## V2PdAuS4 (space group P312), +1% [0001] uniaxial strain, lateral dimensions fixed
PBEsol results
density of states within about 0.4 eV of the Fermi level: 0.445 states/eV per atom
energy relative to the unstrained cell: 1.978 meV/atom
uniaxial stress, positive in tension: 4.170 GPa

## TiPbC2 (space group P3m1), on the lattice of GePbC2
rev-vdW-DF2 results
density of states within about 0.4 eV of the Fermi level: 0.273 states/eV per atom

## Zr2Sn2FeCo (space group P4212)
PBEsol+SOC results
density of states within about 0.4 eV of the Fermi level: 0.708 states/eV per atom
largest spin moment on one atom: 1.231 μB
largest orbital moment on one atom, in size: 0.062 μB

## phosphorus (space group Cmme)
rev-vdW-DF2 results
density of states within about 0.4 eV of the Fermi level: 0.467 states/eV per atom

## V10NbW (space group P2/m)
HSE06 results
density of states within about 0.4 eV of the Fermi level: 1.140 states/eV per atom

## CoNi6Cu5 (space group Immm)
PBEsol results
density of states within about 0.4 eV of the Fermi level: 1.181 states/eV per atom
spin polarisation near the Fermi level: -45.69 %
largest spin moment on one atom: 1.764 μB

## VWSe3Te (space group C2/m)
r2SCAN+rVV10 results
density of states within about 0.4 eV of the Fermi level: 0.415 states/eV per atom

## ZrAuAl (space group Pnma)
r2SCAN results
density of states within about 0.4 eV of the Fermi level: 0.640 states/eV per atom

## Au6Sn2Bi3Sb (space group Amm2), +1.6% uniaxial strain along [001]
HSE12 results
density of states within about 0.4 eV of the Fermi level: 0.341 states/eV per atom

## ordered Hf0.25Zr0.75CoPtIn (space group P-43m), parallel spin configuration
LDA results
density of states within about 0.4 eV of the Fermi level: 0.746 states/eV per atom
spin polarisation near the Fermi level: -16.55 %
largest spin moment on one atom: 0.872 μB

## NbPdSi (space group Pnma), (001) biaxial strain, ε = +2%
r2SCAN results
density of states within about 0.4 eV of the Fermi level: 0.522 states/eV per atom
energy relative to the unstrained cell: 11.88 meV/atom
mean in-plane stress, positive in tension: 6.249 GPa

## germanium diarsenide (space group Pa-3)
vdW-DF-cx results
density of states within about 0.4 eV of the Fermi level: 0.387 states/eV per atom